{"formula": "(0001) face of hexagonal-phase La2O3 after hydroxylation, with OH at an areal density of 10.0 nm⁻²", "case": "O atom (in C5H7O2; bonded to C, and to La of the surface) of reacted acetylacetone (enol) (split into C5H7O2 (on La) and H (on O)), coverage 0.83 per nm²", "xc": "r2SCAN ΔSCF on r2SCAN+rVV10 geometries", "remark": "its lab check passed, but had no case like this; one of several forms of this termination; the surface is metastable, as it has a lower form; the substrate's O line converged slowly; other products may be lower", "initial-state part of the O 1s shift (relative to the substrate's own line) [eV]": 1.92}